Computed values

PrRh3C (Pm-3m), (111) surface, ending in C over PrRh3 and, on the other side, ending in PrRh3 over C by r2SCAN => mean surface energy γ 1.61 J/m2, half the trace of the mean surface stress tensor (tensile positive) 2.3 N/m
Tm2Pt (Pnma), (100) surface, ending in Tm over Pt and, on the other side, ending in Tm over Tm by r2SCAN => mean surface energy γ 1.32 J/m2, half the trace of the mean surface stress tensor (tensile positive) 2.0 N/m
RuGa₀.₅Al₀.₅ (Pm3̄m), random-alloy phase by r2SCAN => E_mix -6.0 meV/atom, Ω (regular solution model) -0.048 eV per shared site, ρ 9.28 g cm⁻³, unit-cell volume increase over the Vegard value -0.1 %
α-O₃W (P4/ncc), (001) facet, terminated by half a plane of O over W, 4 O, W and 2 O by r2SCAN => E_CBM − E_SS (lowest unoccupied surface state) 0.21 eV, direction-averaged surface stress (tensile positive) 1.0 N/m